Calculated properties

Compound & Space group & System & Theory & Remark & Result \\
\hline
amorphous In-Zn oxide (In:Zn = 5:1) & - & O atom (bonded to 3 In at 2.11 Å), defect-free, quenched sample 5 & HSE06 on r²SCAN geometries & such values missed their lab check; a learned potential made the glass & electric quadrupole coupling constant C_Q of the O-17 nucleus 3.54 MHz \\
N replacing O near the interface of an amorphous HfO₂ layer on amorphous In₂O₃ & - & distance from interface 1 into the amorphous In₂O₃: 0.6 Å & HISS & one site in one model; shallow levels aren't counted; includes a wider rearrangement of the stack; a more oxidized form may be more stable & lowest-formation-energy charge state with the Fermi level at the valence band edge of amorphous In₂O₃ 5 e; equilibrium charge state at E_F = E_C in a-In₂O₃ -1 e \\
first reaction intermediate formed when the HF₂⁻ ion cleaves the In-O bond of In(OH)F(H₂O)-OIn(OH)₂(H₂O) (a model cluster for In₂O₃) in aqueous solution & - & 3 further explicit waters, etchant at 1 mol/L, a path on which the metal first binds the new group; at this point: with the bond whole and a new group other than water on the metal & B3LYP-D4/C-PCM & - & internuclear distance of the scissile In–O bond to the leaving group 2.195 Å \\
the transition state of the gas-phase ligand exchange SiHCl3 + SiH4 → SiH2Cl2 + SiH3Cl & - & singlet path & ωB97X-D3(BJ) & - & imag. freq. (abs. value) 285 cm-1; Si–Si distance (additional bond between the reactants) 2.91 Å; Mayer BO of the additional intermolecular Si-Si bond between the reactants 0.20; sum of Hirshfeld charges on the atoms of the first reactant -0.11 e \\
GeSe (amorphous) & - & one N2 molecule, at one cell's bottleneck, in a ring of 8 Ge and 5 Se atoms, centred 2.01 Å from the nearest atom of the undisturbed glass, closest contact N to Se 2.78 Å & rev-vdW-DF2 on r²SCAN+rVV10 geometries & not checked against measurements; a learned potential made the glass; the barrier is only a lower bound for its path; a lower path may be missing; the top is approximate, as no saddle converged & gas permeation barrier, taken as the maximum insertion energy along the easiest path through the glass with respect to the free gas 1.38 eV; diffusion barrier (highest point on the lowest-barrier path through the glass, relative to the lowest-energy site) 1.59 eV \\
amorphous In-Zn oxide (In:Zn = 1:3) & - & O atom (bonded to 1 In and 3 Zn; 3.09 Å from the defect) at an O vacancy (charge +2; the missing O was bonded to 1 In and 3 Zn; nearest metals Zn at 2.3 Å, In at 2.3 Å, Zn at 2.6 Å, Zn at 2.7 Å and Zn at 2.7 Å) & r2SCAN & not checked against measurements; a learned potential made the glass; without the cell's charged background, about 0.2 eV higher per unit of positive charge; with the core hole its sign may differ & initial-state O 1s core-level binding energy shift relative to the O average in the defect-free film 0.39 eV; initial-state O 1s core-level binding energy shift relative to the same atom in the defect-free structure 0.35 eV \\
gaseous WClBr2 & - & name: dibromochlorotungsten & binary-encounter-Bethe (BEB) theory on G0W0 levels//ωB97X-D3(BJ) & not checked against measurements & Maxwell-averaged electron ionisation rate coefficient ⟨σv⟩ at T_e = 2 eV 6.7e-16 m³/s; Maxwell-averaged electron ionisation rate coefficient ⟨σv⟩ at T_e = 3 eV 5e-15 m³/s; Maxwell-averaged electron ionisation rate coefficient ⟨σv⟩ at T_e = 5 eV 3e-14 m³/s; Maxwell-averaged electron ionisation rate coefficient ⟨σv⟩ at T_e = 10 eV 1.4e-13 m³/s \\
monoclinic ZrO2 & P21/c & N on O's site next to Ti on Zr's site, charge 0, spin 1/2, on the O site with 3 Zr at a mean 2.09 Å, about C1 symmetry, nucleus: Zr with 6 O at 2.03 to 2.28 Å and 1 N at 2.24 Å, 2.24 Å from the atom with the most spin & DD-PBE0 on HSE06 geometries & hardly checked against measurements for such a metal; this charge is never the stable one; the isotropic part lacks core polarization & b(⁹¹Zr) (axial hf coupling, A∥ = a + 2b) -0.46 MHz \\
pristine Si₀.₅Ge₀.₅(100) in the p(2×2) asymmetric-dimer configuration & - & one impact of a neutral 50 eV Ar atom, normal incidence, aimed 0.1 Å from the middle of the widest gap between the top atoms, path passing 0.51 Å from Ge 2.9 Å below the top and 1.52 Å from Ge 4.3 Å below the top, slab at 0 K & r²SCAN molecular dynamics & not checked against measurements; the slab is thin for this impact; not converged with the k-mesh; one trajectory, not a mean & count of broken slab bonds among the remaining atoms after relaxation 4; newly formed bond count in the slab among the atoms that remain, after relaxation 9 \\
first intermediate in the aqueous oxidation of the Si-H bond of SiH(GeH3)(OH)-H (a cluster model of SiGe) by peracetic acid & - & 3 further explicit waters, etchant at 1 mol/L, multistep oxidation; at this point: adduct & B3LYP-D4/C-PCM & - & internuclear distance of the scissile Si–H bond to the leaving group 1.490 Å \\
gold & Fm3̄m, No. 225 & tungsten substitutional & PBEsol on r²SCAN geometries & - & local magnetic moment on W 0 μB \\
In-Ga-Zn oxide (amorphous, 4:1:1 metal atomic ratio) & - & H atom (of a hydroxyl; nearest O at 0.969 and 2.51 Å; its O has Zn at 2.07 Å (which has 5 O), In at 2.25 Å (6 O), In at 2.31 Å (6 O)) at interstitial H (charge -1; as a hydroxyl; nearest metals Zn at 2.4 Å, In at 2.5 Å, Zn at 2.7 Å, In at 2.8 Å and In at 3.0 Å) & LAK on r²SCAN geometries & such values missed their lab check, which had only other elements; a learned potential made the glass; it may ionize in a larger cell; metals trap two of the electrons, and in HSE06 such forms are almost never as stable as charge +1 & ²H quadrupole coupling constant C_Q 0.286 MHz; η (EFG) 0.02 \\
an antiparallel bilayer of CdCl2 on SnSe2 in AbC BaC stacking & - & sites lettered from the bottom, anions in capitals, strained to a common lattice & LDA & not checked against measurements & relative stacking energy (AbC AcB set to zero) 1.84 meV per unit cell; d_int (distance between the layers' facing atomic planes) 2.941 Å; potential step (top vacuum minus bottom vacuum) 98.8 mV; interlayer shear mode (SM) frequency for rigid layers 15.6 cm-1; wavenumber of the rigid-layer breathing mode 28.9 cm-1 \\
single Mo adatom on a single pseudomorphic layer of Ru on Ta(110) & - & - & r²SCAN+rVV10 & not checked against measurements; the adatom is metastable, as it's lower once it enters or rearranges the surface; it may sink or react before it hops; the slab's magnetism may be an artefact; the clean slab's structure differs between functionals; the added element's arrangement is assumed & E_exch, barrier for swapping with a top-layer atom 0.596 eV \\
clean β-Si₃N₄(0001) surface & - & surface N atom (bonded to H and 2 Si; 0.3 Å below the adsorbate-free surface's top heavy atom) beside reacted hexafluoroacetylacetone (enol) (split into C5HF6O2 (on N and Si) and H (on N)), surface concentration Γ = 0.67 nm⁻² & r²SCAN ΔSCF on r²SCAN+rVV10 geometries & its lab check passed, but had no case like this; the surface is metastable, as it has a lower form; other products may be lower & N 1s core-level binding energy (CLBE, from the surface's pre-adsorption vacuum level, aligned to one measured peak) 403.21 eV; N 1s core-level shift with respect to the substrate line 0.57 eV; initial-state part of BE(N 1s) − BE(substrate N 1s) -0.05 eV; N 1s XPS shift due to final-state effects, measured from the substrate's own peak 0.62 eV \\
*N₂O → *N₂ + *O on C₆H₆*-precovered Mo(110), 1.7 C₆H₆* nm⁻² & - & surface cell area 1.75 nm² & rev-vdW-DF2 & - & N-O bond length in the transition state (breaking bond) 1.68 Å; transition-state imaginary-mode wavenumber with immobile slab atoms, sign dropped 345 cm-1; transition-state net Bader charge of the adsorbate -1.76 e; ΔZPE‡ (forward) -0.03 eV \\
In-Ga-Zn oxide (amorphous, 2:1:1 metal atomic ratio) & - & O atom (bonded to 3 In and 1 Zn; 3.87 Å from the defect) at an O vacancy with one H 2.2 Å away (charge -1; as H on metal; the missing O was bonded to 1 In and 2 Ga; the metals nearest to the vacant site are Ga at 1.0 Å, Ga at 1.8 Å, In at 2.7 Å, In at 3.0 Å and Zn at 3.4 Å) & LAK on r²SCAN geometries & such values missed their lab check; a learned potential made the glass; metals trap two of the electrons, and in HSE06 such forms are almost never as stable as charge +1 & electric quadrupole coupling constant C_Q of the O-17 nucleus 2.94 MHz \\
Si(110) with adsorbed H covering the rest of the surface & - & band of the Si-H stretch of SiH bonded to three Si (4 modes per cell) at the reacting site after the step GeCl4(g) → GeCl3* + Cl* (at two bonded surface atoms (bare Si and bare Si)), cell area 1.3 nm² & rev-vdW-DF2 & the product may have lower forms & mean internuclear distance r of the bonds taking part in the stretch 1.500 Å \\
corundum (aluminium oxide) & - & calcium on the aluminum site, charge 0, spin 1/2, about C1 symmetry, nucleus: Al with 6 O at 1.84 to 2.00 Å, 1.87 Å from the atom with the most spin & HSE06 & - & net unpaired spin inside the atomic Voronoi polyhedron -0.002 electrons; spin-up minus spin-down s occupation in the atom's PAW sphere -0.001 electrons; integrated p spin density inside the atomic PAW sphere -0.002 electrons \\
the reaction CH3C(CH3)NCCH2* → CH3CCH3* + CH2CN* on Ni/Si-terminated NiSi(010) (axes b < a < c) & - & - & harmonic transition-state theory on RPBE//rev-vdW-DF2 & - & log10 k_fwd (s⁻¹) at 200 °C 1.4; log10 k_fwd (s⁻¹) at 300 °C 3.6; log10 k_fwd (s⁻¹) at 400 °C 5.1; log10 of the site-normalized backward rate constant in s⁻¹ at unit coverages, 300 °C 1.8 \\
a 6-layer stack of MoS2 in AbA CaC AbA BcB CaC AbA stacking & - & sites lettered from the bottom, anions in capitals & HSE06 on r²SCAN+rVV10 geometries & not checked against measurements & difference in mean electrostatic potential at the atomic sites (layer 2 minus layer 1, counted from the bottom) 56.0 mV; difference in mean electrostatic potential at the atomic sites (layer 3 minus layer 2, counted from the bottom) -50.5 mV; difference in mean electrostatic potential at the atomic sites (layer 4 minus layer 3, counted from the bottom) -51.8 mV; difference in mean electrostatic potential at the atomic sites (layer 5 minus layer 4, counted from the bottom) -51.7 mV; difference in mean electrostatic potential at the atomic sites (layer 6 minus layer 5, counted from the bottom) -56.7 mV \\
an extra Ni atom in amorphous TiSi2O6 & - & charge 0, mean over cells' lowest sites & DD-PBE0 on r²SCAN geometries & not checked against measurements; a learned potential made the glass; an electronic state is unsure & solution energy relative to an isolated Ni atom -1.24 eV \\
wurtzite AlN co-doped with Be (25% of cation sites) and Sn (25% of cation sites) & - & zero stress, single Al₂₄Be₁₂Sn₁₂N₄₈ SQS, homogeneous polarization switching via the nonpolar h-BN-like phase & r²SCAN+rVV10 & - & anion switching displacement relative to the cations (mean) 1.203 Å; mean effective charge of an anion over its switching displacement -2.95 e \\
RuSi & Pm-3m & I migration by the interstitial mechanism, at rest I takes a site of Si and pushes that atom out, under 1 bar each of HI and H2, as if the solution stayed dilute and no compound formed & r²SCAN + harmonic transition-state theory & not checked against measurements; the small cell strains the interstitial, raising its energy; the small cell strains the saddle, raising its energy; one saddle of the network is mostly a move of host atoms, with an assumed prefactor & log10 P (permeability in atoms/m/s, T = 100 °C) -177.8; log10 P (permeability in atoms/m/s, T = 400 °C) -91.1; log10 P (permeability in atoms/m/s, T = 800 °C) -50.8 \\